Calculated properties

* Cu2PdGeO4 (space group C2/m): HSE calculated least direct gap 2.57 eV, calculated band gap with spin-orbit coupling 2.28 eV